DFT results

formula, system, functional, remark, result
"Hf–NH bond cleavage in adsorbed Hf(NH), giving Hf* + NH*, on Hf/N-terminated HfN(100)", -, r2SCAN+rVV10//rev-vdW-DF2, this method puts whole depositions too far uphill; the program warned about an electronic state, "reaction energy relative to isolated adsorbed species, without coadsorbate interactions 1.96 eV"
a-CaMgSi₂O₆, "reaction Mg-O + H2O → Mg-OH + H-O of one molecule with one Mg-O bond, at one 1.97 Å bond picked as typical, with the attacked Mg bonded to 6 O, and the leaving O to 1 Si, 1 Mg and 1 Ca at angles of 101° and 129° to the bond", transition-state theory on r2SCAN+rVV10, "not checked against measurements; a learned potential made the glass; other bonds change too; includes the molecule's move from another atom, where it may react more easily; the attacked bond doesn't fully break; no tunnelling or back reaction", "log₁₀ A (pre-exponential factor A in s⁻¹, with zero-point correction, 25 °C) 13.5; log₁₀ A (pre-exponential factor A in s⁻¹, with zero-point correction, 400 °C) 13.4; log₁₀ A (pre-exponential factor A in s⁻¹, with zero-point correction, 900 °C) 13.5"
clean C54-TiSi₂(001), "surface Si atom (bonded to 3 Si and 2 Ti, and to O of the adsorbate; 0.6 Å above the adsorbate-free surface's top heavy atom) beside intact adsorbed RuO4, adsorbate coverage of 0.64 per nm²", r2SCAN+rVV10, "the thin slab distorts; the surface is metastable, as it has a lower form; partly dissociated, with a bond stretched by over 18%; at best metastable, as a reacted form is lower; a bond of the surface opens", minimum Si–Si bond length 2.43 Å; longest Si-Si bond distance 2.60 Å; minimum bond distance r_min(Si–Ti) 2.46 Å; longest Si–Ti bond length 2.78 Å; Si–O bond length to the adsorbate 1.66 Å
[Pt(OH)(H₂O)₃]⁺(aq) = [Pt(OH)₂(H₂O)₂](aq) + H⁺(aq), -, r2SCAN-D4/SMD//B3LYP-D4 with no outer waters and a literature proton hydration energy, the same calculation in ωB97M-V/SMD missed its lab check; the method's mean absolute error on like measurements is 4.0 log units, acid ionization constant (pK_a) at 25 °C 1.5
"clean Si(001)-2×1, with one Ge atom in the nearest like top site that isn't bonded to the site", "reaction SiH3CH3(g) → SiH2CH3* + H* (dissociative adsorption) at the two atoms of one dimer (bare Si and bare Si), 2.36 nm² cell", r2SCAN+rVV10, -, "length of the newly formed Si-Si bond in the product 2.34 Å; H–Si distance for the bond formed in the reaction, in the product 1.49 Å"
reaction Ir(EtCp)(cod)* → Ir(cyclo[C(CHCH3)CHCHCHCH])(cod)* + H* on Ir(111) precovered with 1.2 (EtCp) per nm², "1.61 nm² cell, cod: 1,5-cyclooctadiene", rev-vdW-DF2, "the barrier may be too high, as the path starts above the reactants' lowest state", "breaking C-H bond distance at the TS 1.54 Å; abs(ν_imag) at the TS, rigid slab 841 cm-1; net QTAIM charge on the adsorbate in the transition state 0.11 e; zero-point energy contribution to the forward activation barrier -0.19 eV"
c-boron nitride, "point defect Nᵢ, charge +1, spin 1, about D2d symmetry, nucleus: B with 4 N at 1.53 to 1.58 Å, 2.51 Å from the atom with the most spin, mean of 4 alike", HSE06, in a test radical the isotropic part was over 25% off the all-electron value, principal ¹¹B hyperfine coupling constant of smallest magnitude 0.07 MHz; intermediate-magnitude principal value of A(¹¹B) -0.17 MHz; principal ¹¹B hyperfine coupling constant with the largest absolute value 2.59 MHz; core contribution to A_iso(¹¹B) 0.09 MHz
the gas-phase reaction MgCp(OSiMe3) → MgCp + OSiMe3, -, a collision-limit estimate on r2SCAN-D4//PBE0-D3(BJ), not checked against measurements, log₁₀ of the upper-bound high-pressure-limit rate coefficient in s⁻¹ at 200 °C -31.4; log₁₀ of the upper-bound high-pressure-limit rate coefficient in s⁻¹ at 300 °C -22.5; log₁₀ of the upper-bound high-pressure-limit rate coefficient in s⁻¹ at 400 °C -16.2
"F at the Cu/β-Si₃N₄ coincidence phase boundary, (111) plane of Cu against (0001) plane of β-Si₃N₄", "substitutional solute on the Cu sublattice at 0.4 Å from the interfacial plane, 0.50 nm² per solute, 9:1 supercell matching, rotation 0°, in-plane strain in Si₃N₄ of -0.3% and -0.3%", r2SCAN, "not checked against measurements; an idealized interface, with no sites tried inside the Si3N4; the solute relaxes over 1 Å off that site", E_seg relative to a substitutional site in bulk Cu (negative if bound) -2.69 eV
O vacancy near the interface of monoclinic HfO₂(001) on amorphous SiO₂, "0.6 Å deep in the a-SiO₂ layer measured from interface 2, bonded to 1 Hf and 1 Si", TASK, one site in one model; not converged with the cell's size; the same calculation in HSE06 missed its lab check, defect level (+2/0) measured from the valence band edge of monoclinic HfO₂ 3.21 eV
fragmentation of surface-bound Al(iPr-amd)Cl₂ into AlCl₂ and iPr-amd adsorbates on the (110) face of CoAl (Al/Co-terminated), "iPr-amd: N,N'-diisopropylacetamidinate", harmonic transition-state theory on RPBE//rev-vdW-DF2, "the program warned about an electronic state; the reactant is unbound in this method, so this means little", log10 of the forward rate coefficient in s⁻¹ at 200 °C 12.6; log10 of the forward rate coefficient in s⁻¹ at 300 °C 12.6; log10 of the forward rate coefficient in s⁻¹ at 400 °C 12.6
a-Al₂O₃ (7.2 OH/nm²), "reaction Ru(tmm)(CO)3 → Ru(tmm)(CO)2* + CO (Ru(tmm)(CO)3 = tricarbonyl(trimethylenemethane)ruthenium) at a full inhibitor layer of bis(dimethylamino)dimethylsilane (bound by SiMe2(NMe2)2 + H* → SiC4H12N* + C2H7N; 1.8 per nm²), less one molecule per cell,, A = 1.11 nm², P = 10 Pa", transition-state theory on rev-vdW-DF2//r2SCAN+rVV10, not checked against measurements; an unconfirmed saddle; one patch of a glass that a learned potential made; the slab has a lower form; with estimated vibrations, "Arrhenius activation energy of the reaction from the adsorbed state at 250 °C 1.53 eV; log10 of the rate constant from the adsorbed state in s⁻¹ at 250 °C -1.4; log10 kr (reverse reaction, kr in s⁻¹) at 250 °C 6.2; lg of the reactive collision probability at the surface at 250 °C -13.5"